Simulation summary

BaCrO3 (P63/mmc) / r2SCAN+U / density 5.75 g/cm³ / states at Fermi level 0.45 per eV per atom